When GaAs (space group F-43m) (in uniaxial strain normal to (100), lateral lattice held) is calculated with DFT (r2SCAN), the length of the most stretched Ga–As bond at 33% tensile strain is 2.752 Å, the length of the most stretched Ga–As bond at 36% tensile strain is 2.781 Å, the length of the most stretched Ga–As bond at 39% tensile strain is 2.811 Å and the length of the most stretched Ga–As bond at 42% tensile strain is 2.841 Å.